{"formula": "Zr in place of one Mo atom 1.4 Å below the Mo(100) surface", "xc": "rev-vdW-DF2", "height h of Zr above the top atoms of the bare surface [angstrom]": -1.29, "off-site relaxation distance of zirconium [angstrom]": 0.15, "minimum Zr–Mo interatomic distance [angstrom]": 2.74, "Bader charge on Zr [e]": 1.01, "maximal displacement magnitude among host atoms [angstrom]": 0.42}